compound  theory  closest C(ads)–Si(surf) contact [Å]  closest C(ads)–Co(surf) contact [Å]  max. C-C bond length (adsorbate) [Å]  longest carbon-hydrogen bond length in the adsorbate [Å]
adsorbed CHCHCCHC on Co/Si-terminated CoSi<sub>2</sub>(110)  rev-vdW-DF2  1.87  1.90  1.46  1.10